First-principles data

When Na7Fe3O8 [P-1, No. 2] is calculated with r2SCAN+U, the average Bader volume per Na atom is 8.9 Å^3, the average Bader volume per Fe atom is 10.2 Å^3 and the average Bader volume per O atom is 18.6 Å^3.